GW (G0W0 from r²SCAN) run on CsRbHgCl4 [Ama2], start: r²SCAN finished: theoretical Eg = 5.9 eV